DFT results

[GGA-PBEsol] CaTi3O (space group #63): magnetic moment = 0.00 Bohr magnetons per atom
[r²SCAN] Tb5Zn4Tl (space group R-3m) (remark: 4f moments left out): magnetic moment = 0.07 Bohr magnetons per atom
[r2SCAN+rVV10] Tb3Si2S8I (space group #15) (remark: 4f moments left out): magnetic moment = 0.00 Bohr magnetons per atom
[HSE06] Al8SnGe7O28 (space group #1): magnetic moment = 0.00 Bohr magnetons per atom
[r2SCAN+rVV10] CaMg3O4 (space group #221): magnetic moment = 0.00 Bohr magnetons per atom
[r²SCAN] MgZr3Tc2 (space group #123): magnetic moment = 0.00 Bohr magnetons per atom
[r²SCAN] Zr2ReIn (space group #225): magnetic moment = 0.00 Bohr magnetons per atom
[r²SCAN] Ba24NbMo7O48 (space group #1) (remark: the magnetic order is undecided): magnetic moment = 0.01 Bohr magnetons per atom
[r²SCAN] Ba2La2O5 (space group #12): magnetic moment = 0.00 Bohr magnetons per atom
[r²SCAN] MnFe6Si (space group #65): magnetic moment = 1.24 Bohr magnetons per atom
[r²SCAN] Zr2Co12P7 (space group #174): magnetic moment = 0.35 Bohr magnetons per atom
[r²SCAN] Gd3Ni6In2 (space group #229) (remark: the magnetic order is undecided): magnetic moment = 2.01 Bohr magnetons per atom